First-principles data

According to RPBE, Cl diffusion in bulk Rh (remark: the same calculation in r2SCAN missed its lab check) has an E_m(Cl_Rh–V_Rh) of 2.13 eV and a migration barrier of the Cl interstitial or interstitialcy of 1.23 eV.